Computed values

Crystal & Symmetry & System & Functional & Remark & Result \\
\hline
ordered Hf0.6Ti0.4N & I4/mmm, no. 139 & - & HSE06 & - & DOS near EF (about ±0.2 eV) 0.330 states/eV per atom \\
Au1 Ba2 Cu1 & Amm2, no. 38 & (110)-oriented surface, film 9.7 angstroms in thickness & HSE06 & - & DOS near EF (about ±0.2 eV) 0.627 states/eV per atom \\
Ge1 Ti1 V1 & P4/nmm, no. 129 & (100)-oriented surface, film 10.6 angstroms in thickness & LDA & - & DOS near EF (about ±0.2 eV) 0.942 states/eV per atom \\
vanadium(IV) oxide & P-1, no. 2 & (010)-oriented surface, film 15.0 angstroms in thickness & PBEsol & - & DOS near EF (about ±0.2 eV) 0.418 states/eV per atom; spin polarization near EF 94.82 %; highest spin magnetic moment among all atomic sites 1.283 μB \\
C3 N2 Ti8 & C2/m, no. 12 & (110)-oriented surface, film 10.2 angstroms in thickness & HSE06 & - & DOS near EF (about ±0.2 eV) 0.503 states/eV per atom \\
Ta3Ru2Al & P4/mmm & (110) surface, 8.4 Å film & HSE06 & - & DOS near EF (about ±0.2 eV) 0.441 states/eV per atom \\
Nb1 Ni2 & - & slab model of the (001) surface, ≈11-Å-thick layer with the outermost Nb substituted by V, indices in the ordered crystal's lattice basis & r2SCAN & - & DOS near EF (about ±0.2 eV) 0.691 states/eV per atom \\
IrRh4 & I4/m & (110) surface, 12.7 Å film & HSE06 & - & DOS near EF (about ±0.2 eV) 1.004 states/eV per atom \\
C1 Hf1 N1 Nb1 & P3m1, no. 156 & (11-20)-oriented surface, film 6.2 angstroms in thickness & r²SCAN+SOC & - & DOS near EF (about ±0.2 eV) 0.528 states/eV per atom \\
Rh2Co3 & R-3m & (11-20) surface, 10.3 Å film & r2SCAN & - & DOS near EF (about ±0.2 eV) 0.992 states/eV per atom; spin polarization near EF -51.76 %; highest spin magnetic moment among all atomic sites 2.213 μB \\
Al2 O1 Sc6 & Fm-3m, no. 225 & (111)-oriented surface, film 20.2 angstroms in thickness & r2SCAN & - & DOS near EF (about ±0.2 eV) 1.088 states/eV per atom \\
Bi1 Ce1 O1 S2 & P4/nmm, no. 129 & (100)-oriented surface, film 4.0 angstroms in thickness & PBEsol & doubtful & DOS near EF (about ±0.2 eV) 1.210 states/eV per atom \\
Al2 Fe1 Rh1 & P4/mmm, no. 123 & - & optB88-vdW & - & DOS near EF (about ±0.2 eV) 0.681 states/eV per atom; average electron speed at the Fermi level 3.212 10⁵ m/s; spin polarization near EF -45.83 %; highest spin magnetic moment among all atomic sites 0.335 μB \\
Mo1 Pt2 & Immm, no. 71 & (001)-oriented surface, film 16.5 angstroms in thickness & r2SCAN & - & DOS near EF (about ±0.2 eV) 0.768 states/eV per atom \\
CuZn3Ga & Cmcm & - & LDA & - & DOS near EF (about ±0.2 eV) 0.206 states/eV per atom \\
Al1 Ca1 Ni1 & - & slab model of the (010) surface, ≈8-Å-thick layer with the outermost Ni substituted by Pd, indices in the ordered crystal's lattice basis & HSEsol & - & DOS near EF (about ±0.2 eV) 0.303 states/eV per atom \\
D011 nickel trialuminide & - & (001)-oriented surface, film 4.8 angstroms in thickness & r2SCAN & - & DOS near EF (about ±0.2 eV) 0.314 states/eV per atom \\
Rh2 Sr1 Zn1 & - & slab model of the (11-20) surface, ≈11-Å-thick layer with the outermost Rh substituted by Ru, indices in the ordered crystal's lattice basis & r2SCAN & - & DOS near EF (about ±0.2 eV) 0.982 states/eV per atom \\
Ca2AuGe2 & C2/m & (010) surface, 4.4 Å film & r²SCAN+SOC & - & DOS near EF (about ±0.2 eV) 0.576 states/eV per atom \\
C1 Ge9 & R3m, no. 160 & (11-20)-oriented surface, film 5.8 angstroms in thickness & HSE06 & - & DOS near EF (about ±0.2 eV) 0.184 states/eV per atom \\
AgAlTe2 & Pmn21 & - & PBEsol & - & DOS near EF (about ±0.2 eV) 0.030 states/eV per atom \\
In2 Pd8 Zn1 & C2/m, no. 12 & (110)-oriented surface, film 11.7 angstroms in thickness & r²SCAN+SOC & - & DOS near EF (about ±0.2 eV) 0.398 states/eV per atom \\
Al1 Cu2 Pt1 & F-43m, no. 216 & - & HSE06 & - & DOS near EF (about ±0.2 eV) 0.254 states/eV per atom; average electron speed at the Fermi level 12.69 10⁵ m/s \\
Ag2 Ca3 & P4/mbm, no. 127 & (100)-oriented surface, film 4.0 angstroms in thickness & r2SCAN & doubtful & DOS near EF (about ±0.2 eV) 0.781 states/eV per atom \\
Ag4 Sc1 & I4/m, no. 87 & - & HSE03 & - & DOS near EF (about ±0.2 eV) 0.315 states/eV per atom \\
Ni5 Pd7 & - & slab model of the (100) surface, approximately 11 Å thick, with Au on the outermost Ni sites & LDA & - & DOS near EF (about ±0.2 eV) 1.612 states/eV per atom; spin polarization near EF -67.52 %; highest spin magnetic moment among all atomic sites 0.822 μB \\
Cr1 Ir1 & P4/mmm, no. 123 & - & vdW-DF & - & DOS near EF (about ±0.2 eV) 0.915 states/eV per atom; average electron speed at the Fermi level 4.360 10⁵ m/s \\
B1 Nb1 W1 & Cmcm, no. 63 & (100)-oriented surface, film 8.1 angstroms in thickness & PBEsol & - & DOS near EF (about ±0.2 eV) 0.752 states/eV per atom \\
Ba1 Mn1 N3 & Cmcm, no. 63 & (100)-oriented surface, film 6.2 angstroms in thickness & HSE06 & doubtful: the cells may differ in a second way, such as a distortion that only some of them made, so their differences needn't come from the stated change & DOS near EF (about ±0.2 eV) 0.098 states/eV per atom; spin polarization near EF 55.13 %; highest spin magnetic moment among all atomic sites 2.125 μB \\
Co1 Cu2 Sc3 & Cmmm, no. 65 & - & HSE06 & - & DOS near EF (about ±0.2 eV) 0.574 states/eV per atom; highest spin magnetic moment among all atomic sites 1.519 μB \\
Ag5 Sc4 Zr1 & P4/mmm, no. 123 & (101)-oriented surface, film 9.9 angstroms in thickness & HSE06 & - & DOS near EF (about ±0.2 eV) 0.723 states/eV per atom \\
In2 N1 Zr4 & I41/amd, no. 141 & (110)-oriented surface, film 7.8 angstroms in thickness & r²SCAN+D3(BJ)-ATM+SOC & - & DOS near EF (about ±0.2 eV) 0.883 states/eV per atom \\